Calculations on V_O–F complex near the a-Al2O3/a-InGaZnO4 interface (a-Al2O3 side of interface 2, d = 2.0 Å) with HISS (remark: one site in one model; shallow levels aren't counted) yield a most stable charge state over the full EF range of the a-InGaZnO4 bandgap of 1 e. Calculations on W_Ga point defect close to the interface of amorphous HfO2 on amorphous InGaZnO4 (a-InGaZnO4 side of interface 1, d = 2.8 Å) with HSE06 (remark: one site in one model; shallow levels aren't counted) yield a most stable charge state over the full EF range of the a-InGaZnO4 bandgap of 3 e. Calculations on Al on Ga's site near the interface of amorphous SiO2 on amorphous InGaZnO4 (model 2) (2.3 Å into the amorphous InGaZnO4 from interface 1) with r2SCAN (remark: one site in one model; shallow levels aren't counted) yield a most stable charge state over the full EF range of the a-InGaZnO4 bandgap of 0.00 e.